First-principles data

formula  space group  theory  result
Sr2GdTaO6  No. 87  HSE06  ΔHf -3.2 eV per atom
GdBiO3  No. 148  r²SCAN  density ρ 8.66 g/cm^3; decomposition energy (negative if stable) 81 meV atom⁻¹; cohesive energy Ec 5.42 eV per atom
Gd2Ir3PtSi4  No. 115  r²SCAN  density ρ 11.97 g/cm^3; decomposition energy (negative if stable) 36 meV atom⁻¹; cohesive energy Ec 6.49 eV per atom; density of states at the Fermi energy 0.41 per eV per atom
cubic Laves phase HfZn2  -  PBE  compression modulus 111 GPa